Simulation summary

- Na2In2SiS6 (Cc): DFT (LDA) heat of formation -0.86 eV per atom
- Tb2Ba3P4S16 (Pbcn): vdW-DF3-opt2 heat of formation -1.26 eV per atom
- InBiBa2Se5 (Cmc21): r2SCAN+rVV10, corrected for spin-orbit coupling heat of formation -1.42 eV per atom
- ScSI (Pmmn): RPBE heat of formation -1.62 eV per atom
- HgTlCl3 (Pnma): revPBE (remark: it relaxed far from the starting structure) heat of formation -0.78 eV per atom
- InTlP2Se6 (P-1): LAK heat of formation -0.39 eV per atom
- ZnCs2Ge3S8 (P21/c): r2SCAN+D3 (remark: it relaxed far from the starting structure) heat of formation -0.86 eV per atom
- Sr(OH)2 (Pnma): r2SCAN+D3 heat of formation -2.01 eV per atom; vs lab value: formation enthalpy = -959.4 kJ/mol (298 K)